DFT results

DD-PBE0 on HSE06 geometries predicts that the lithium–carbon complex (Liᵢ–C_O) in m-HfO₂ (charge 0, spin 1/2, on the O site with 4 Hf at a mean 2.20 Å, about C1 symmetry, nucleus: O with 4 Hf at 2.15 to 2.22 Å, 2.71 Å from the atom with the most spin) has an isotropic ¹⁷O hyperfine coupling a of -6.33 MHz, an axial ¹⁷O hyperfine coupling b (A∥ = a + 2b) of -3.67 MHz, a quadrupole coupling eQVzz/h of ¹⁷O of -0.69 MHz and a net spin on the atom (in its Voronoi cell) of 0.021 electrons.
r²SCAN on HSE06 geometries predicts that the hydrogen–hydrogen complex (Hᵢ–Hᵢ) in θ-Al₂O₃ (#12) (charge -1, spin 1/2, about C1 symmetry, nucleus: O with 4 Al at 1.83 to 2.01 Å, 2.24 Å from the atom with the most spin) (remark: this charge is never the stable one; in a test radical the isotropic part was over 25% off the all-electron value) has an isotropic ¹⁷O hyperfine coupling a of -27.8 MHz and an axial ¹⁷O hyperfine coupling b (A∥ = a + 2b) of -5.50 MHz.
HSE06 gives the lanthanum–germanium complex (La_Zr–Ge_Zr) in monoclinic ZrO₂ (#14) (charge 0, spin 1/2, about C1 symmetry, nucleus: O with 3 Zr at 2.13 to 2.18 Å and 1 O at 2.15 Å, with the most spin) (remark: a lower, rearranged state exists) an isotropic ¹⁷O hyperfine coupling a of -66.9 MHz, an axial ¹⁷O hyperfine coupling b (A∥ = a + 2b) of -90.2 MHz, a quadrupole coupling eQVzz/h of ¹⁷O of -8.23 MHz, a field-gradient asymmetry η of 0.16, a net spin on the atom (in its Voronoi cell) of 0.556 electrons and a net s spin on the atom (in its PAW sphere) of 0.012 electrons.
r²SCAN on HSE06 geometries gives the hydrogen–carbon complex (Hᵢ–C_O) in cubic In₂O₃ (charge 0, spin 1/2, about C1 symmetry, nucleus: O with 4 In at 2.18 to 2.25 Å and 1 H at 2.19 Å, 2.83 Å from the atom with the most spin) (remark: this charge is never the stable one; in a test radical the isotropic part was over 25% off the all-electron value) an isotropic ¹⁷O hyperfine coupling a of -16.3 MHz and an axial ¹⁷O hyperfine coupling b (A∥ = a + 2b) of -6.86 MHz.